Calculated properties

compound	system	functional	remark	result
amorphous SiO2 with a free OH density of 1.4 nm⁻²	etch step (*O)3SiF + HF(g) → (*O)2SiF2 + *OH (HF breaking the Si-O back bond, with a neighbouring group of the surface as the proton's relay), Si site, starting coordination 1 F (1.58 Å) + 3 O (1.63, 1.63, 1.65 Å), rupture of the 1.63 Å bond, lateral cell area 1.45 nm²	r2SCAN+rVV10	one patch of a glass that a learned potential made; one site of one small amorphous model; other bonds change too; the product has a lower form; the surface is metastable, as it has a lower form	outward supercell dipole with surface-bound products minus that of the starting surface 0.02 e Å
Si(100)-(2×1), with one Cl on each dimer atom	etch step (*Ge)(*Si)(*SiCl)SiCl + HCl(g) → (*Si)(*SiCl)SiCl2 + *GeH (HCl breaking the Si-Ge back bond; Ge in place of one of the site's Si neighbours), 1.18 nm² cell	r2SCAN+rVV10	-	outward dipole moment of the cell at the TS relative to the unreacted surface -0.05 e Å; Hirshfeld (stockholder) charge of the reacting germanium atom in the activated complex 0.05 e; Hirshfeld (stockholder) charge of the reacting silicon atom in the activated complex 0.15 e; Hirshfeld (stockholder) charge of the reacting chlorine atom in the activated complex -0.15 e; Hirshfeld (stockholder) charge of the reacting hydrogen atom in the activated complex -0.04 e; outward supercell dipole with surface-bound products minus that of the starting surface -0.02 e Å